Calculated properties

(100) monoclinic Zr₂PtGe surface in No. 11, 10.2 Å film | DFT-LDA (remark: doubtful: it includes the strain energy of another functional's geometry) | surface energy 1.9 J/m2